Simulation summary

Crystal & Space group & System & Method & Remark & γ_surf [J/m2] \\
\hline
Ti2CoRu2IrAl2 & R3m & (01-18) surface, no spin & PBEsol & - & 2.79 \\
garnet-type La3Sc2Ga3O12 & - & (110) facet & r2SCAN & may be polar & 1.63 \\